* AgHg2BS4 (Pmn21): an optimally tuned hybrid (PBE-based) tuned share of exact exchange at short range 23.9 %, spread of the Wannier function that it's tuned on 2.21 Å²
* HfZr16Si7 (I422, #97): DFT (r2SCAN) net magnetic moment 0.00 μB/atom
* dinickel boride (211) (I4/mcm, #140), no spin: RPBE work function 5.01 eV
* Sc2OsPt (110) (Fm-3m, #225): DFT (r2SCAN) work function 4.15 eV
* La15BiMo8O48 (Cm): hybrid DFT (HSE06) volume 16.1 Å³/atom
* Ag2CdGeTe2Se2 (C2, #5): HSE06+D3 net magnetic moment 0.00 μB/atom
* Fe2VSe3 (P21/m), (10-1) surface: DFT (r2SCAN) adsorption energy of F by r2SCAN 0.617 eV
* La3TmCu28O48 (Fm-3, #202): r2SCAN+U volume 9.7 Å³/atom